Calculated properties

compound	symmetry	functional	remark	formation energy [eV per atom]
C26H10N4S4	P-1	HSE06+D3(BJ)	doubtful: it includes the strain energy of another functional's geometry	0.18